Simulation summary

At the RPBE//rev-vdW-DF2 level, the reaction CCH2CHC* + O* → CCHCHC* + OH* on the Ru(0001) surface shows an activation barrier from the separately adsorbed reactants of 1.65 eV.
According to RPBE//rev-vdW-DF2, the reaction CH3NC* + O* → CH2NC* + OH* on the Co(0001) surface has an activation barrier from the separately adsorbed reactants of 1.45 eV.
According to rev-vdW-DF2, the reaction Mo(CH2CHCH2)2* + O* → Mo(CH2CHCH2)* + CH2CH(CH2)O* on the Mo(110) surface (remark: this method missed its lab check; only an estimate, as no saddle converged) has an activation barrier from the separately adsorbed reactants of 2.70 eV.
At the optB88-vdW//rev-vdW-DF2 level, the reaction Rh(EtCp)(CO)2* + O* → Rh(cyclo[C(CHCH3)CHCHCHCH])(CO)2* + OH* on Rh(111) (remark: the same calculation in rev-vdW-DF2 missed its lab check; the barrier may be too low, as DFT didn't follow the whole path) shows an activation barrier from the separately adsorbed reactants of 0.96 eV.
At the rev-vdW-DF2 level, the reaction CH2CHCH* + O* → CH2CCH* + OH* on the Cu(111) surface (remark: this method missed its lab check) shows an activation barrier from the separately adsorbed reactants of 1.09 eV.
According to RPBE//rev-vdW-DF2, the elementary step cyclo[C(CCH)CCHCHCH]* + O* -> cyclo[C(CCH)CCCHCH]* + OH* on the Ir(211) surface (remark: the barrier may be too low, as DFT didn't follow the whole path) has an activation barrier from the separately adsorbed reactants of 2.11 eV.
At the optB88-vdW//rev-vdW-DF2 level, the reaction of NH2* with O* to form NH* and OH* on Si-terminated C49-TiSi2(021) (cell with a < c < b) (remark: the same calculation in rev-vdW-DF2 missed its lab check) shows an activation barrier from the separately adsorbed reactants of 0.87 eV.
According to optB88-vdW//rev-vdW-DF2, adsorbed NH3 + adsorbed I → adsorbed NH2 + adsorbed HI on Al-terminated Al3Ti(110) (remark: the same calculation in rev-vdW-DF2 missed its lab check; a lower minimum lies just before the saddle) has an activation barrier from the separately adsorbed reactants of 1.45 eV.